Simulation summary

According to r²SCAN, a cadmium substitutional on yttrium (Cd(Y)) in C3N6Y2 (C2/m) (1 in 8) has a net spin moment of the cell of 1 μB and a largest spin moment on one atom of 0.132 μB.

At the PBEsol level, PdCd (P4/mmm) shows a density of states within about 0.2 eV of the Fermi level of 0.243 states/eV per atom and a mean Fermi velocity of 11.14 10⁵ m/s.